Computed values

Task: estimate the DFT-r2SCAN result for an O atom (bonded to 2 In, 1 Ga and 1 Zn at 1.86 to 2.30 Å) in a-InGaZnO4 (cooling rate 270 K/ps) (pristine structure from quench run 1) (remark: such values missed their lab check; a learned potential made the glass).
Answer: quadrupole coupling C_Q of ¹⁷O -2.09 MHz and field-gradient asymmetry η 0.68